Calculated properties

Calculations on the reaction O-ZnEt* + H2O → O-Zn(OH)* + C2H6 (co-reactant's ligand exchange; following O-H* + ZnEt2 → O-ZnEt* + C2H6; the grafted Zn is bonded to one O and one OH of the surface) on hydroxylated monoclinic HfO2(-111) with 2.3×10¹⁴ cm⁻² terminal and 2.3×10¹⁴ cm⁻² bridging OH groups (1.31 nm² simulation cell) with r2SCAN+rVV10 yield a Zn–O distance for the bond formed in the reaction, in the product of 1.91 Å.